Calculated properties

DFT-r2SCAN predicts that ordered ZnS$_{0.5}$Te$_{0.5}$ (space group I$\bar{4}$2d, tetragonal) has an electron effective mass of 0.14 m_e.